Simulation summary

r2SCAN meta-GGA predicts that Nb₄GaC₂P (No. 187) (at 3 GPa) has a calculated energy band gap of 0.0 eV.
M06-HF predicts that C₁₈H₁₂Br₄ (No. 2) (-1.2% biaxial strain in the (001) plane) has a calculated energy band gap of 6.7 eV.